First-principles data

Formula & Space group & System & Functional & Remark & Result \\
\hline
IrRuTi$_4$Si$_4$ & C2/m, monoclinic & - & DFT-HSE06 & - & theoretical energy gap 0.00 eV \\
Ga$_2$AgLiS$_4$ & I$\bar{4}$2m, tetragonal & - & mBEEF & doubtful & harmonic average of the effective mass of holes over crystal directions 1.063 m0 \\
AlIn$_2$BP$_4$ & Amm2, orthorhombic & - & DFT-HSE06 & - & wavenumber of the lowest-lying optical phonon at the Brillouin zone centre (negative if imaginary) 60.75 cm⁻¹ \\
CsInI2 & R-3m, No. 166 & - & DFT-r2SCAN & without LO-TO splitting & highest phonon wavenumber at q = 0 (without LO–TO splitting) 70 cm⁻¹ \\
Mg2Hg3Se3Te2 & R3m & -1.5% biaxial strain in the (0001) plane & B3PW91 & - & theoretical energy gap 0.34 eV \\
Cu$_2$MgGeTe$_2$Se$_2$ & Fmm2, orthorhombic & - & DFT-PBEsol & - & E$_f$ -0.33 eV/atom \\
Pb$_3$GeSi$_6$ & R3m, rhombohedral & - & HISS & - & theoretical energy gap 0.00 eV \\
BiCdKCl$_6$ & P312, trigonal & - & DD-r²SCANH & - & theoretical energy gap 6.46 eV \\